At the DFT (PBEsol) level, a (001)-oriented slab of CuAl5 (approx. thickness: 13 Å, orientation: {111} (parent cubic basis), substitution: Pt for outermost Al) (remark: doubtful) shows a DOS within ~0.2 eV of E_F of 0.290 states/eV per atom.
At the DFT (LDA) level, a two-dimensional (2D) nanosheet of HfTaS2Te2 in P2/m (3L) shows a DOS within ~0.2 eV of E_F of 0.508 states/eV per atom.
At the WC level, FeCoNi(100) in I4mm (3.7 Å thick) shows a DOS within ~0.2 eV of E_F of 1.173 states/eV per atom, an electron spin polarization in an energy window around E_F of -73.10 % and a highest spin magnetic moment among all atomic sites of 2.991 Bohr magnetons.
According to optB86b-vdW, TaW2Si6(001) in Fmmm (20.7 Å thick) has a DOS within ~0.2 eV of E_F of 0.386 states/eV per atom.